- InGaZnO4 (R3m) with Nb on 4% of the Ga sites (4.9×10²⁰ cm⁻³), crystal with Ga and Zn in separate layers, periodic array of neutral dopants, at the undoped r2SCAN lattice, site symmetry m, no spin-orbit coupling: TASK on r2SCAN geometries (remark: the same calculation in HSE06 missed its lab check) free-carrier optical mass for light polarised along c (rigid-band host, equal electron concentration) 0.444 m₀, optical effective mass normal to c of the undoped host at the same electron density in the rigid-band approximation 0.415 m₀
- reaction HCOOH* → HCO* + OH* on Ru(10-15) precovered with 1.2 chd per nm², 1.69 nm² cell, chd: 1,3-cyclohexadiene: RPBE//rev-vdW-DF2 (remark: not checked against measurements) reaction energy with each species adsorbed separately -0.30 eV
- C (Fd-3m), Ge on C's site next to O on C's site, charge -1, spin 1/2, about C1 symmetry, nucleus: C with 1 O at 1.31 Å and 3 C at 1.50 to 1.53 Å, 3.03 Å from the atom with the most spin: PBEsol on HSE06 geometries A_iso(¹³C) 23.2 MHz, axial component b of the carbon-13 hyperfine tensor (A∥ = a + 2b) 4.06 MHz, spin density integrated over the atom's Voronoi cell 0.028 electrons
- SiH3SiHSiH3 adsorbed on Si-terminated Mo3Si(110) precovered with 14.8 F per nm², 1.35 nm² cell: r2SCAN+rVV10//rev-vdW-DF2 (remark: the same calculation in rev-vdW-DF2 missed its lab check on clean surfaces; the surface itself rearranges; the layer rearranges into a lower form than its reference; may include a further rebuilding of the surface) reaction energy of formation from gaseous SiH4 and gaseous H2 0.01 eV
- polar orthorhombic (Pca21) ZrO2 with Ge on 6.25% of the cation sites and Sn on 6.25% of the cation sites, stress-free, one quasi-random Zr28Ge2Sn2O64 cell, uniform polarization reversal through the tetragonal structure: r2SCAN+rVV10 (remark: this method missed its lab check; the path passes a structure below both polar states; real films switch at far lower fields) intrinsic switching field from the maximum slope of the energy path, forward 11.7 MV/cm, intrinsic switching field from the maximum slope of the energy path, backward 8.0 MV/cm
- antipolar o-HfO2 (100) film (Pbca, freestanding, 6 cation layers thick), indexed on a 10.0 × 5.2 × 5.0 Å cell, with 1 × (O replaced by 2 F) on each face per 26 Å² cell: one-shot HSE06 on r2SCAN+rVV10 orbitals and geometries (remark: not checked against measurements; the bare film is only metastable) reaction energy relative to the bare film per O replaced by 2 F, consuming HF and releasing H2O (negative if favorable) -2.506 eV, ΔIP vs. bare film (bulk VBM reference, mean of both surfaces) 1.23 eV
- wurtzite aluminum nitride, Mg-on-Al substitution paired with H at an interstitial site, net spin 1 μB at charge +1 and 0 μB at charge 0: HISS (remark: such values missed their lab check) emission linewidth at 0 K for electron capture by the +1 charge state 0.64 eV
- Rh(cod)Cp adsorbed on Rh(211) precovered with 7.9 NH per nm², 1.78 nm² cell, cod: 1,5-cyclooctadiene: RPBE//rev-vdW-DF2 (remark: the same calculation in rev-vdW-DF2 missed its lab check on clean surfaces; it binds differently on the clean surface) change in adsorption energy relative to the clean surface (positive = weaker binding) 0.32 eV
- gaseous LuCl3, name: lutetium trichloride: binary-encounter-Bethe (BEB) theory on G0W0 levels//ωB97X-D3(BJ) (remark: not checked against measurements) peak total electron-impact ionisation cross-section 14.1 Å², electron energy at which the ionization cross section peaks 73 eV
- gaseous CrCp(NH2), name: amido(cyclopentadienyl)chromium: B2GP-PLYP-D3(BJ)//ωB97X-D3(BJ) (remark: not checked against measurements) adiabatic ionisation energy 6.47 eV, adiabatic EA 0.32 eV, vertical detachment energy of the anion 1.15 eV
- α-cristobalite SiO2(101) with 4.9 OCH3 per nm², C atom (in C2H5S; bonded to 2 H, C and S) of reacted EtSH (split into C3H8S (with CH3 from the slab, with no bond to the surface) and H (on O)), coverage 0.61 per nm²: HSE06 ΔSCF on r2SCAN+rVV10 geometries (remark: not checked against measurements; other products may be lower) C 1s BE shift from C bonded to 2 H, C and S in gaseous EtSH -1.16 eV
- β-Si3N4(0001) with 6.0 NH2 and 6.0 NH per nm², etch step (*N)2(*NH)Si(NH2) + HF(g) + HF(g) → (*N)(*NH)SiF(NH2) + *NH + HF(g) (HF breaking the Si-N back bond (to *N), with a second HF as the proton's relay), 1.50 nm² cell: ωB97M-V//r2SCAN+rVV10 (remark: not checked against measurements) energy of reaction between the separated reactants and the separated products 0.64 eV, E_rxn at the best site found, isolated reactants to isolated products -0.28 eV, energy of reaction from the isolated reactants to the adsorbed products, without desorption 0.31 eV
- intergranular diffusion of Si along the Σ9 (114)[1-10] symmetric tilt boundary in bcc Mo: DFT (PBEsol) (remark: the same calculation in r2SCAN missed its lab check) energy barrier for migration along [1-10] of the pair formed by Si on a Mo site and a Mo vacancy 1.24 eV, energy barrier for migration along [22-1] of the pair formed by Si on a Mo site and a Mo vacancy 2.32 eV, silicon interstitial or interstitialcy migration barrier in the [1-10] direction 1.17 eV
- gas-phase reaction GaH2(CF3) → GaH + CHF3: transition-state theory on PBE0-D3(BJ) (remark: not checked against measurements) log10 of the first-order rate coefficient at the high-pressure limit, in s⁻¹, at 300 °C -7.8
- clean p(2×2)-reconstructed Si0.5Ge0.5(100) surface with asymmetric dimers, C atom (bonded to 3 H and C) of intact adsorbed EtOH, coverage 0.82 per nm²: r2SCAN on r2SCAN+rVV10 geometries (remark: one random arrangement of the alloy) ground-state partial charge on C from Bader analysis -0.01 e, Bader atomic charge q(C) in the core-hole final state, hole charge counted -1.13 e, screening electrons gained by the adsorbate with the core hole (Bader count, which overstates charge transfer) 0.16
- Ag diffusion along the Σ3(111)[1-10] symmetric tilt GB in fcc Cu: RPBE (remark: the same calculation in r2SCAN missed its lab check) Q = E_f + Em along [1-10] (E_f = 0 if no defect must form) 1.53 eV, Q = E_f + Em along [11-2] (E_f = 0 if no defect must form) 1.53 eV, minimum activation energy over directions, referenced to bulk diffusion -0.03 eV, Ea,gb(min) − Ea,bulk + ΔE_seg -0.03 eV
- bare MgO(100), surface O atom (bonded to 5 Mg, and to W of the adsorbate; 0.3 Å above the adsorbate-free surface's top heavy atom) beside the adsorbed product of the step WF6 → WF5* + F*, coverage 0.71 per nm²: r2SCAN+rVV10 (remark: the product may have lower forms) minimum bond distance r_min(O–Mg) 2.14 angstrom, longest O–Mg bond length 2.37 angstrom, O–W bond length to the adsorbate 2.24 angstrom
- diffusion of the pair of substitutional Sn and a vacancy on Si sites along the (112)[1-10] symmetric tilt grain boundary in C11b MoSi2: RPBE (remark: not checked against measurements) [1-10] migration barrier 2.62 eV, [11-1] migration barrier 3.82 eV, lowest-direction migration energy relative to bulk 1.82 eV, migration barrier in the easiest direction minus the bulk's, plus the segregation energy -1.18 eV
- O interstitial in an amorphous Ga-Zn mixed oxide (Ga:Zn = 1:2 by moles of metal), mean over sites, Fermi level at the conduction band minimum, against ½O2: HISS (remark: a learned potential made the glass; not checked against measurements, and a related check on crystals missed) ΔEf (charge 0) 0.74 eV, ΔEf (charge -2) -2.74 eV
- 4H-SiC (P63mc), Re on Si's site, 4H polytype, charge +2, spin 1/2, on the quasi-cubic site of Si, about C1 symmetry, nucleus: Si with 4 C at 1.86 to 1.93 Å, 3.11 Å from the atom with the most spin: DD-PBE0 on HSE06 geometries spin density integrated over the atom's Voronoi cell 0.014 electrons
- decomposition of adsorbed CHOH to adsorbed HCO and adsorbed H on the nitrogen-terminated (10-11) face of ε-TaN: rev-vdW-DF2 r(O···H) of the scissile bond in the transition structure 1.17 angstrom, magnitude of the imaginary frequency at the transition state in the rigid-slab approximation 1064 1/cm, net charge on the adsorbate at the saddle point (Bader partitioning) -0.89 e, ZPE(TS) − ZPE(reactant state) -0.14 eV
- amorphous Al2O3 on an amorphous InGa3Zn2O8 substrate, Al atom (bonded to 4 O at 1.76 to 1.88 Å and 1 N at 1.98 Å; bonded to the added N; 3.2 Å into the amorphous Al2O3 from the interface) at an O vacancy with added N (charge +5; 5.0 Å into the amorphous Al2O3 from the interface) in a stack: HSE06 ΔSCF (remark: atoms' shifts narrowly missed their lab check; one small model of the interface; includes a wider rearrangement of the stack; atoms move off their sites; the frozen core made Al's shifts 12% off in test molecules) ΔBE(Al 2p) vs. the interior mean of defect-free amorphous Al2O3 1.45 eV
- amorphous Ta2O5, reaction Ta-O + CH3OH → Ta-OCH3 + H-O of one molecule with one Ta-O bond, at one 2.11 Å bond picked as typical, with the attacked Ta bonded to 6 O, and the leaving O to 3 Ta at angles of 104° and 127° to the bond: PBE0-D3(BJ) on r2SCAN+rVV10 geometries (remark: barely checked against measurements; a learned potential made the glass; other bonds change too; probably about 0.2 eV too low, to judge by coupled cluster on molecules; the search is unsure in glasses with a metal; the attacked bond doesn't fully break; includes a lasting rearrangement of the glass) ΔE‡ (relative to the separated gas molecule and glass) 2.24 eV
- (0001)-oriented wurtzite Zn0.67Mg0.33O between short-circuited silicon-terminated NiSi2(111) electrodes, 8 cation planes thick, ordered alloy with zigzag chains of the rarer cation, fluorite-type NiSi2 strained to fit the film, abrupt single-domain model, planes counted from the interface that the polarization points away from: r2SCAN+rVV10 (remark: not checked against measurements) DOS at the Fermi level in cation layer 1 0.012 per eV per cation, DOS at the Fermi level in cation layer 2 0.0051 per eV per cation, DOS at the Fermi level in cation layer 3 0.0047 per eV per cation, DOS at the Fermi level in cation layer 4 0.0044 per eV per cation, DOS at the Fermi level in cation layer 5 0.0044 per eV per cation, DOS at the Fermi level in cation layer 6 0.0047 per eV per cation
- amorphous oxide of Ga and Zn in the atomic ratio 1:1, O atom (bonded to 1 Ga and 2 Zn at 1.80 to 1.95 Å) (the highest in coupling of 3 such), defect-free, quenched sample 6: r2SCAN meta-GGA (remark: such values missed their lab check; a learned potential made the glass) ¹⁷O NMR quadrupolar coupling parameter C_Q 4.83 MHz, EFG asymmetry parameter η 0.44
- F/Si(100)-(2×1) (two F per dimer, one on each atom), one impact of a neutral 25 eV Xe atom, incident along the normal, on a line that passes 1.31 Å from Si 2.5 Å below the top and 0.63 Å from Si 3.9 Å below the top, slab at 0 K, at the moment of the greatest force on the projectile: r2SCAN meta-GGA (remark: not checked against measurements; one trajectory, not a mean) relative potential energy (reference: substrate at rest, projectile far from the surface) 10.46 eV
- aqueous-phase scission of the scandium–oxygen bond in ScCl2(H2O)-OSc(OH)2(H2O) (a molecular model for Sc2O3) by HF, 3 further explicit waters, etchant at 1 mol/L, a path on which the metal first binds the new group: PBE0-D3(BJ)/SMD//B3LYP-D4 (remark: this method missed its lab check; includes the metal's uptake of water; the metal may hold too few waters; forms with a further bridge, which can be much lower, were left out) Gibbs free energy of the reactant complex relative to the separated reactants at 25 °C -80.2 kJ/mol, ΔG of TS1 for Sc-F bond formation at 25 °C with respect to the separate reactants -52.7 kJ/mol, ΔG(INT) relative to isolated reactants (bond unbroken, new metal-bound group other than H₂O, T = 25 °C) -123.9 kJ/mol, G(TS2) − G(separated reactants) for the Sc–O bond-breaking step at 25 °C -75.4 kJ/mol, G(product complex) − G(separated reactants) at 25 °C -93.7 kJ/mol
- strontium and tantalum co-doped ZrO2, antipolar orthorhombic phase (Pbca), at 6.25% and 12.5% of cation sites, respectively, stress-free, one quasi-random Zr26Ta4Sr2O64 cell: r2SCAN+rVV10 effective coordination number of O 3.3, average first-shell bond length of O 2.133 angstrom
- orthorhombic yttrium monosilicide (#63), O at an interstitial site paired with the Y vacancy, in a hole beside the vacant site: DFT (PBEsol) (remark: not checked against measurements; probably only metastable against splitting into two defects) relative formation energy of O (most stable site = 0) under extreme Y-rich conditions, at which a native defect forms at no energy cost 5.78 eV, relative formation energy of O (most stable site = 0) under extreme Si-rich conditions, at which a native defect forms at no energy cost 1.31 eV, formation energy above that of the most favorable O site, for chemical potentials at the middle of their allowed range 3.10 eV
- sphalerite-type AlN with Li and Hf occupying 2.08% and 4.17% of the cation sublattice, respectively, stress-free, one quasi-random Al45Hf2LiN48 cell: r2SCAN+rVV10 effective coordination number of Al 4.0, average first-shell bond length of Al 1.892 angstrom, effective coordination number of Li 4.0, average first-shell bond length of Li 2.041 angstrom, effective coordination number of Hf 4.0, average first-shell bond length of Hf 2.025 angstrom
- adsorbate-free ZrN(100), etch step *Zr + *NH2 + HF(g) → *Zr-F + NH3(g) (HF turning NH2 into NH3; once the site has reacted with 2 HF), 1.36 nm² cell: RPBE//r2SCAN+rVV10 (remark: not checked against measurements) binding energy of the reactant on the surface before reaction (negative if bound) -0.37 eV, energy of reaction between the separated reactants and the separated products -0.78 eV
- CHCHCCHC adsorbed on Al/Cu-terminated η2-CuAl(001) (axes b < c < a): rev-vdW-DF2 d_min(C–Al), adsorbate C to surface Al 1.98 angstrom, d_min(C–Cu), adsorbate C to surface Cu 2.07 angstrom, longest intra-adsorbate C-C bond length 1.44 angstrom, length of the longest C-H bond within the adsorbed species 1.11 angstrom